Simulation summary

formula & system & theory & remark & vibrational frequency in the harmonic approximation [1/cm] & harmonic band position after H → D exchange [1/cm] \\
\hline
Si(001)-(2×1) surface terminated with hydrogen except at the reaction site & band of the wag of SiH2 bonded to Cl and Si (one mode per cell) at the reacting site after the step SiH2Cl2(g) → SiH2Cl* + Cl* (at the two atoms of one dimer (bare Si and bare Si)), 2.4 nm² cell & r²SCAN+rVV10 & the product may have lower forms & 802 & 609 \\
(101) surface of α-cristobalite SiO₂ with 4.9 Q³ silanols/nm² & band of the Si-O stretch of O bonded to two Si (mixed with the O-Si stretch of SiH3 bonded to O; one mode per cell) at the reacting site before the step O-SiH3* + H2O → O-SiH2(OH)* + H2 (earlier: SiH3(NiPr2) binds at O-H and loses NiPr2 as HNiPr2), 1.6 nm² cell & r²SCAN+rVV10 & such values missed their lab check in r2SCAN+rVV10 & 1162 & 1154 \\